RPBE ΔSCF on r²SCAN+rVV10 geometries predicts that a surface Ru atom (bonded to H, 6 Al and 4 Ru, and to Al of the adsorbate; 0.1 Å above the adsorbate-free surface's top heavy atom; one of 2 alike) beside intact adsorbed AlH3(NMe3) on bare RuAl (110) substrate (surface coverage 1.00 nm⁻²) (remark: its lab check passed, but had no case like this; partly dissociated, with a bond stretched by over 18%) has a ruthenium 3d5/2 core-electron binding energy shift (ΔCEBE) from the same level in the substrate of 0.29 eV.